Calculated properties

Compound & Symmetry & Case & Theory & Remark & Result \\
\hline
C1 Ge1 Nb1 Si1 & P3m1 & (11-20) surface, slab thickness = 7.3 Å & PBEsol & - & specific surface energy 1.08 J m⁻² \\
Ga2 N1 P1 & Pmn21 & (100) surface, slab thickness = 5.2 Å & PBEsol & - & specific surface energy 0.83 J m⁻² \\
Hg1 S1 Se1 Zn1 & R3m & - & PBE & doubtful & elastic stiffness c44 17.43 GPa; Poisson's ratio from the Hill-averaged bulk and shear moduli 0.351; longitudinal wave velocity of the polycrystalline aggregate 3.431 km/s; polycrystalline shear wave velocity 1.644 km/s; elastic Debye temperature θD 187.8 K \\
O2 Si1 & Ima2 & nitrogen atom occupying an oxygen lattice site (site 3 of 3), with 12.5% nitrogen & PBEsol & - & M_tot per cell 1 μ_B; max. atomic spin moment ms 0.501 μ_B \\
S3 Sn1 Te1 Zr1 & P3m1 & aluminum atom occupying a tin lattice site (next to 6 S), 1-in-6 replacement & PBE+D3(BJ) & - & electronic DOS in a window of about ±0.4 eV centered on the Fermi energy 0.241 states/eV per atom \\
Al1 B1 N2 & P3m1 & (11-20) surface, slab thickness = 10.0 Å & r²SCAN & - & mean distance to the closest neighbouring atom 1.596 Å; film thickness (nucleus to nucleus) 8.850 Å; shortest interatomic distance 1.438 Å \\
Sb1 Se4 V1 & Imma & - & SevenNet-l3i5 (machine-learned potential) & - & average volume per atom 25.5 Å3/atom \\
Fe1 Mn1 Ni1 & P3m1 & - & vdW-DF-C09 & doubtful: it includes the strain energy of another functional's geometry & ΔHf 0.01 eV/atom \\
InAl2Sb3 & I-4m2 & neutral Al vacancy, 30-atom cell, from the pure elements & PET-MAD-S 1.6 (machine-learned potential) & - & formation energy 2.78 eV \\
Al1 Ga1 La2 O6 & R-3 & - & MACE-MPA-0+D3(BJ) (machine-learned potential) & doubtful: the cell is unstable against strain in DFT & B0 188 GPa \\
Hf2 N5 Nb1 Ti2 & R3m & zirconium atom occupying a hafnium lattice site (site 1 of 2), with 16.7% zirconium & r²SCAN & - & electronic DOS in a window of about ±0.4 eV centered on the Fermi energy 0.369 states/eV per atom \\
Al1 Ga4 P5 & Cm & neutral native phosphorus interstitial, periodic cell with 30 atoms & PBEsol & - & M_tot per cell 0.951 μ_B; max. atomic spin moment ms 0.114 μ_B \\
Mo3 Nb1 S7 Se1 & P3m1 & neutral sulfur-on-molybdenum antisite (site 1 of 3), 36-atom host supercell, chemical potentials taken from the elemental phases & PBE+D3(BJ) & - & formation energy 5.99 eV \\
As1 Bi1 Li2 O6 & R3 & - & LDA & - & conduction-band effective mass 0.45 m_0 \\
Ga1 Ni3 & Pm-3m & - & LDA & - & electronic DOS in a window of about ±0.4 eV centered on the Fermi energy 1.029 states/eV per atom; max. atomic spin moment ms 0.000 μ_B \\
Al12 Mo1 & Im-3 & - & SevenNet-0 (machine-learned potential) & - & average volume per atom 16.8 Å3/atom \\
Ag1 Al1 & R-3m & (11-20) surface, slab thickness = 10.2 Å & PBEsol & - & specific surface energy 1.05 J m⁻² \\
Cd1 Hg1 Se1 Te1 & P3m1 & (11-20) surface, slab thickness = 9.1 Å & PBEsol+D3(BJ) & doubtful: it includes the strain energy of another functional's geometry & specific surface energy 0.43 J m⁻² \\
N2 Nb1 Ta1 & Pmma & lead atom occupying a niobium lattice site, 1-in-8 replacement & PBE & - & electronic DOS in a window of about ±0.4 eV centered on the Fermi energy 0.218 states/eV per atom \\
Bi2 Sb2 Se3 Te3 & Cm & (010) surface, slab thickness = 8.4 Å & LDA & - & electron affinity χ 4.36 eV \\
Os1 Pt4 & R-3m & neutral platinum-site vacancy (next to 12 Pt), supercell size: 35 atoms, chemical potential limit: Pt-rich & MACE-MPA-0 (machine-learned potential) & - & formation energy 1.02 eV \\
Hf3 N4 Zr1 & Imm2 & (100) surface, slab thickness = 6.3 Å & r²SCAN & - & electronic DOS in a window of about ±0.2 eV centered on the Fermi energy 0.511 states/eV per atom \\
MoPt2 & Immm & - & PBE & - & electronic DOS in a window of about ±0.2 eV centered on the Fermi energy 0.606 states/eV per atom; mean carrier speed at the Fermi energy 5.371 10⁵ m/s \\
In2GaAlN4 & Pm & neutral Ga interstitial, 32-atom cell, from the pure elements & PBE+D3(BJ) & doubtful: it includes the strain energy of another functional's geometry & formation energy 4.69 eV \\